Computed values

adsorbate-free Co(0001), reaction TiCl3* → TiCl2* + Cl* (further dissociation; following TiCl4 → TiCl3* + Cl*; the grafted Ti is bonded to seven Co of the surface), 0.84 nm² cell by transition-state theory on rev-vdW-DF2//r2SCAN+rVV10 (remark: not checked against measurements) => log k (base 10, s⁻¹), 100 °C 7.1, log k (base 10, s⁻¹), 200 °C 8.3, log k (base 10, s⁻¹), 300 °C 9.0, log k (base 10, s⁻¹), 400 °C 9.6
α-cristobalite SiO$_2$(101) slab with 4.9 single Si–OH groups per square nanometer of surface, reaction O-In(NMe2)2* + H2O → O-In(NMe2)(OH)* + HNMe2 (co-reactant's ligand exchange; following O-H* + In(NMe2)3 → O-In(NMe2)2* + HNMe2; the grafted In is bonded to one O and one OH of the surface), 1.63 nm² cell by transition-state theory on r2SCAN+rVV10 (remark: this method missed its lab check on barriers; a barrierless path may exist; a lower path may exist; the products lie above the transition state; the starting surface has a lower form) => log10(k/s⁻¹) from the adsorbed state at 100 °C 11.1, log10(k/s⁻¹) from the adsorbed state at 200 °C 11.5, log10(k/s⁻¹) from the adsorbed state at 300 °C 11.8, log10(k/s⁻¹) from the adsorbed state at 400 °C 12.0
β-Si$_3$N$_4$(0001) with a mixed termination of 6.0 NH$_2$ nm⁻² and 6.0 NH nm⁻², etch step (*N)2(*NH)Sn(NH2) + HCl(g) → (*N)2(*NH)SnCl + NH3(g) (HCl replacing NH2; Sn in place of the reacting Si atom), 1.50 nm² cell by transition-state theory on HSE06-D3(BJ)//r2SCAN+rVV10 (remark: r2SCAN+rVV10 missed its lab check on barriers; a higher saddle may lie on the way; the saddle covers only a later part of the step) => barrier-crossing rate constant from the first point on the reaction path at 25 °C, expressed as log10(k/s⁻¹) 8.8, barrier-crossing rate constant from the first point on the reaction path at 250 °C, expressed as log10(k/s⁻¹) 10.7, barrier-crossing rate constant from the first point on the reaction path at 600 °C, expressed as log10(k/s⁻¹) 11.7
bare cubic TaN(100), distorted, reaction HfCl3* → HfCl2* + Cl* (further dissociation; following HfCl4 → HfCl3* + Cl*; the grafted Hf is bonded to one N of the surface), 1.54 nm² cell by transition-state theory on RPBE//r2SCAN+rVV10 (remark: not checked against measurements; its electronic state is in doubt; the ideal slab's distortion is peculiar to this cell) => log k (base 10, s⁻¹), 100 °C 4.9, log k (base 10, s⁻¹), 200 °C 6.5, log k (base 10, s⁻¹), 300 °C 7.6, log k (base 10, s⁻¹), 400 °C 8.3